Calculated properties

Cl on S's site near the interface of amorphous HfO2 on monolayer MoS2, distance to interface 1 = 1.3 Å, in 1L-MoS2 / HSE06+D3(BJ) (remark: one site in one model; a lower electronic state wasn't relaxed; includes a wider rearrangement of the stack; a broken-symmetry spin state; its depth differs with its charge; this method missed its lab check) / energy separation from the monolayer MoS2 VBM up to the (-2/-3) transition level: 1.95 eV
S vacancy near the interface between amorphous Al2O3 and monolayer MoS2, Al2O3 on top, monolayer MoS2 side of interface 2, 1.5 Å in, site with 3 Mo neighbours / TASK (remark: one site in one model; a nearby site is lower; a lower state of another sort isn't counted; a broken-symmetry spin state; the same calculation in HSE06 missed its lab check) / energy separation from the monolayer MoS2 VBM up to the (0/-1) transition level: 1.49 eV
S vacancy with added 2 F near the interface of amorphous SiO2 on monolayer MoS2, distance to interface 1 = 1.5 Å, in 1L-MoS2 / HISS (remark: one site in one model; a nearby site is lower; a lower state of another sort isn't counted; the defect moves or rebonds away from this site; includes a wider rearrangement of the stack; the same calculation in HSE06 missed its lab check) / energy separation from the monolayer MoS2 VBM up to the (0/-1) transition level: 0.69 eV